Computed values

H on N's site in BN in F-43m (charge -2, H relaxed off the site, like an interstitial beside a vacancy, no free-carrier scattering, 1e20 defects/cm³) was studied in r2SCAN + T-matrix and Boltzmann transport (remark: this method missed its lab check on dopants that give free carriers; the defect's scattering is probably a little low), where its lattice thermal conductivity at 200 K equals 633 W/(m K), its lattice thermal conductivity at 400 K equals 289 W/(m K) and its lattice thermal conductivity at 600 K equals 235 W/(m K).